Calculated properties

1. 4H-SiC, (Ga_Si–Ga_Si) defect complex, most favourable atomic arrangement for each defect charge: DFT-HSE06 (remark: not checked against measurements) trace of the relaxation volume tensor for q = -1, EF at the VBM 8.9 Å^3, Ω_rel for q = -1 with EF at the conduction-band minimum 8.5 Å^3, ∂E^f/∂ε_biax, (001) plane, tensile ε > 0, q = -1, EF = VBM -156 meV/%, rate of change of the formation energy with uniaxial-stress tensile strain along [100], q = -1, Fermi energy at the valence band edge, lowest value over orientations -95 meV/%, upper limit over orientations of the formation energy vs. tensile strain slope, uniaxial stress along [100], charge -1, Fermi energy at the valence band edge 5 meV/%
2. zinc-blende GaAs in F-43m, Se on As's site next to a vacancy of As, in the lowest form on its migration path: DFT-PBEsol (remark: a rival form or path lies close; the same calculation in r2SCAN missed its lab check) trace of the relaxation volume tensor for q = -2, EF at the VBM -11.8 Å^3, Ω_rel for q = -2 with EF at the conduction-band minimum -46.0 Å^3
3. 2H-AlN, (Hf_Al–Ga_Al) defect complex, most favourable atomic arrangement for each defect charge: DD-r²SCAN (remark: not checked against measurements) trace of the relaxation volume tensor for q = +1, EF at the VBM 9.7 Å^3, Ω_rel for q = +1 with EF at the conduction-band minimum 16.8 Å^3, ∂E^f/∂ε_biax, (001) plane, tensile ε > 0, q = +1, EF = VBM -147 meV/%, ∂E_form/∂ε for [100] uniaxial loading with free lateral relaxation, tensile strain positive, charge +1, Fermi energy at the VBM -53 meV/%
4. theta-Al2O3 in C2/m, no. 12, (Mg_Al–Mg_Al) defect complex, most favourable atomic arrangement for each defect charge: DFT-HSE06 (remark: the pair may not be bound; not checked against measurements) trace of the relaxation volume tensor for q = -1, EF at the VBM 11.8 Å^3, Ω_rel for q = -1 with EF at the conduction-band minimum 4.5 Å^3
5. zinc-blende InP, (H_i–Cd_In) defect complex, most favourable atomic arrangement for each defect charge: DFT-HSE06 relaxation volume in charge state 0 11.5 Å^3, formation energy sensitivity to equibiaxial tensile strain in the (001) plane for the defect with charge 0, ∂E_form/∂ε -46 meV/%, dE_f/dε for uniaxial stress ∥ [110] (ε > 0 in tension, q = 0, min. over orientations) -28 meV/%, strain derivative of the defect formation energy for uniaxial stress along [110] (tensile strain positive), charge state 0, maximum over defect orientations -18 meV/%
6. monoclinic HfO2 in P21/c, no. 14, (Ta_Hf–La_Hf) defect complex, most favourable atomic arrangement for each defect charge: DD-r²SCAN (remark: not checked against measurements) trace of the relaxation volume tensor for q = +1, EF at the VBM 9.8 Å^3, Ω_rel for q = +1 with EF at the conduction-band minimum 11.0 Å^3
7. beta-Ga2O3, (Zn_Ga–F_O) defect complex, most favourable atomic arrangement for each defect charge: DFT-HSE06 (remark: not checked against measurements) relaxation volume in charge state 0 3.1 Å^3, formation energy sensitivity to equibiaxial tensile strain in the (001) plane for the defect with charge 0, ∂E_form/∂ε -48 meV/%, dE_f/dε (uniaxial stress ∥ [100], tensile ε > 0, q = 0) 0 meV/%
8. VC in Fm-3m, O trapped at a vacancy of V, O next to 5 V, host C displaced off the lattice sites: DFT-r2SCAN (remark: run without spin, though r2SCAN would give the crystal moments; rough, from a coarse k-mesh) relaxation volume ΔV_rel -0.3 Å^3
9. HfSiO4 in I41/amd, Si on Hf's site next to Si on Hf's site, in its lowest form at each charge: DD-r²SCAN (remark: not checked against measurements) trace of the relaxation volume tensor for q = +1, EF at the VBM 9.2 Å^3, Ω_rel for q = +1 with EF at the conduction-band minimum 13.1 Å^3
10. orthorhombic C1 Mo2 in Pbcn, no. 60, Cl_i diffusion, Cl at the maximum of the energy profile for [001] diffusion, with 6 Mo and 4 C as neighbors: DFT-r2SCAN (remark: rough, from a coarse k-mesh) relaxation volume ΔV_rel 16.2 Å^3
11. m-ZrO2, (Y_Zr–Mg_Zr) defect complex, most favourable atomic arrangement for each defect charge: DFT-r2SCAN (remark: not checked against measurements) relaxation volume in charge state 0 6.8 Å^3
12. c-BN, point defect Mg_B, most favourable atomic arrangement for each defect charge: HSEsol (remark: not checked against measurements) trace of the relaxation volume tensor for q = -1, EF at the VBM 9.9 Å^3, Ω_rel for q = -1 with EF at the conduction-band minimum 9.4 Å^3, ∂E^f/∂ε_biax, (001) plane, tensile ε > 0, q = -1, EF = VBM -396 meV/%, ∂E_form/∂ε for [110] uniaxial loading with free lateral relaxation, tensile strain positive, charge -1, Fermi energy at the VBM -200 meV/%